Calculated properties

When one impact of a neutral 25 eV Kr atom on Mo(110) surface with θ_O = 0.5 ML in threefold hollow sites and (2×1) order (incident along the normal, on a line that passes 0.97 Å from Mo 0.1 Å below the top and 1.70 Å from Mo at the top, slab at 0 K) is calculated with r2SCAN molecular dynamics (remark: one trajectory, not a mean), the Kr projectile depth at deepest penetration (from the topmost host atom, positive downward) is -0.95 angstrom, the minimum over time of the distance from the projectile to the nearest Mo atom is 1.80 angstrom, the minimum over time of the distance from the projectile to the nearest O atom is 2.57 angstrom, the maximum Mo recoil energy in the slab is 9.65 eV and the maximum O recoil energy in the slab is 0.62 eV.
We ran RPBE//rev-vdW-DF2 on the reaction HfCp2Cl2* → HfCp2Cl* + Cl* on Si-terminated HfSi(210) (axes b < c < a) (remark: the top lies below the separated reactants or products) and found that its activation energy from the adsorbed reactant is 0.11 eV and its transition-state energy relative to the gas-phase reactant is -0.10 eV.
We ran HISS on substitutional vanadium on the Si site in beta-SiC (net magnetization 0 μB (q = +1), 1 μB (q = 0)) (remark: such barriers missed their lab check, and real ones can be far lower) and found that its electron capture barrier from Marcus theory (initial charge state +1) is 0.98 eV, its classical barrier for hole capture at charge state 0 (configuration-coordinate diagram) is 0.39 eV and its nonradiative hole capture barrier in the Marcus approximation, charge state 0 before capture is 0.34 eV.
When one oxygen atom introduced into the amorphous Ru₅₀Zr₅₀ structure (in one cell, at the highest saddle of the easiest endless path, with nearby atoms Zr 2.07, Zr 2.10, Ru 2.11, Ru 2.13 Å away, without zero-point energy) is calculated with r2SCAN (remark: not checked against measurements; for H in metallic glasses such barriers are mostly above the measured ones; a learned potential made the glass), the activation energy for permeation per atom relative to triplet O₂ gas is -3.04 eV and the E_a for diffusion is 1.90 eV.
When the reaction (CH3)2NNH2* → N(CH3)2* + NH2* on Ir(111) precovered with 1.9 hfac per nm² (1.61 nm² cell, hfac: hexafluoroacetylacetonate) is calculated with harmonic transition-state theory on RPBE//rev-vdW-DF2 (remark: may be too fast, as any rise to the separated fragments isn't counted), the log10(k_1/s⁻¹), forward step, T = 200 °C is 13.0, the log10(k_1/s⁻¹), forward step, T = 300 °C is 13.1 and the log10(k_1/s⁻¹), forward step, T = 400 °C is 13.1.
When an In atom (bonded to 5 O; 3.84 Å from the defect) at an O vacancy (charge 0; the missing O was bonded to 2 In, 1 Ga and 1 Zn; nearest metals In at 1.4 Å, Ga at 1.7 Å, In at 2.5 Å, Zn at 2.6 Å and In at 3.5 Å) in amorphous mixed oxide of indium, gallium and zinc in the atomic proportions 10:1:1 is calculated with LAK on r2SCAN geometries (remark: such values missed their lab check, which had only other elements; a learned potential made the glass), the ¹¹⁵In quadrupolar coupling constant C_Q is 157 MHz.
We ran RPBE//r2SCAN+rVV10 on the ligand transfer F* + HCl → Cl* + HF, which hands Cl to the added Ga atom (originally bonded to 6 F) on (011̄2) surface of GaF₃ with one extra GaF₃ unit (surface area of 2.01 nm² per cell) (remark: not checked against measurements) and found that its binding energy of the reactant on the surface before reaction (negative if bound) is 0.01 eV and its overall reaction energy for the lowest-energy surface structure found, separated reactants to separated products is -0.33 eV.
We ran r2SCAN+rVV10 on the reaction OH* + NH3 → NH2* + H2O (surface group's replacement) on hydroxylated wurtzite ZnO(0001), with 5.6 bridging OH per nm² (1.08 nm² cell) (remark: the polar slab has an unscreened field; the product isn't quite the equation's) and found that its zero-point energy correction to the reaction energy from the separated reactants to the separated products is -0.01 eV.
When a Fe_Ga-Hf_Ga pair in beta-Ga₂O₃ [C2/m, No. 12] (lowest-energy structure taken separately for each charge) is calculated with HSE06 (remark: the supercell may bias an open shell's anisotropy; not checked against measurements), the slope of the defect formation energy versus biaxial strain in the (001) plane (tensile positive) for charge state 0 is -182 meV/% and the strain derivative of the defect formation energy under uniaxial tension along [100], charge state 0 is -42 meV/%.
When a Zn atom (bonded to 6 O; to 5 O without the defect; 2.23 Å from the defect) at an O vacancy (charge +2; the missing O was bonded to 1 In, 2 Ga and 1 Zn; nearest metals In at 2.0 Å, Ga at 2.0 Å, Zn at 2.2 Å, Ga at 2.4 Å and Ga at 3.4 Å) in amorphous mixed oxide of indium, gallium and zinc in the atomic proportions 2:3:1 is calculated with r2SCAN (remark: such values missed their lab check; a learned potential made the glass; includes a lasting rearrangement of the glass; the sign means little, as η is near 1), the C_Q(⁶⁷Zn) is 11.4 MHz and the electric field gradient asymmetry parameter is 0.98.
We ran HISS on Na on Al's site in α-Al2O3 [R-3c] (net spin 3 μB at charge +1 and 2 μB at charge 0) (remark: the spin is unsure; such values missed their lab check) and found that its E_em^vert (e⁻ capture, initial q = +1) is 6.58 eV and its vertical excitation energy from the VBM to the defect level, initial charge state +1 is 2.87 eV.
We ran HSE06 on a Mg_Hf-Ti_Hf pair in baddeleyite-type HfO₂ (μ_tot(q = 0) = 0 μB, μ_tot(q = -1) = 1 μB, q = -1 in a metastable atomic configuration) (remark: one charge is never the lowest (negative U); such barriers missed their lab check, and real ones can be far lower) and found that its classical barrier to electron trapping by the defect in charge state 0, from configuration-coordinate curves is 0.19 eV and its electron capture barrier from Marcus theory (initial charge state 0) is 0.18 eV.
We ran rev-vdW-DF2//r2SCAN+rVV10 on the reaction CH3* + H* → CH4(g) (recombinative desorption) at facing atoms of two dimer rows (Si-CH3 and Ge-H) on otherwise clean Si(001)-2×1 (2.36 nm² cell) (remark: not checked against measurements; a bare dimer is flat rather than buckled in some state; a structure isn't fully relaxed) and found that its ΔE_rxn to the adsorbed products, prior to product desorption is 1.48 eV.
When Ti diffusion via vacancies in cubic C1 Hf1 [Fm3̄m, No. 225] (Hf-site substitutional–vacancy pair, vacancy also on the Hf site) is calculated with optB86b-vdW on r2SCAN geometries (remark: not checked against measurements; a lower path may be missing; activation energies built on it missed their lab check), the migration barrier in all three dimensions is 5.64 eV and the highest saddle-point energy for solute jumps, relative to the most stable solute–vacancy pair is 5.64 eV.
When Fe diffusion along the Σ7 (321)[-111] symmetric tilt grain boundary in fcc Al is calculated with RPBE (remark: the same calculation in r2SCAN missed its lab check; metastable, as the host can rebuild around the defect), the segregation energy from the energetically most favorable site in bulk aluminum (negative if exothermic) is -0.81 eV.
When a Te_Si-Cᵢ pair in Si (net magnetization 0 μB (q = +2), 1 μB (q = +1)) is calculated with DD-r2SCAN (remark: the carrier changes its orbital on the way; such barriers missed their lab check, and real ones can be far lower), the classical barrier for hole capture at charge state +1 (configuration-coordinate diagram) is 0.27 eV and the nonradiative hole capture barrier in the Marcus approximation, charge state +1 before capture is 0.02 eV.